Simulation summary

Formula & Symmetry & Case & Method & net magnetization [μ_B/atom] \\
\hline
TiVO$_4$ & Cmmm, no. 65 & +2% biaxial strain in the (001) plane & DFT-LDA & 0.2 \\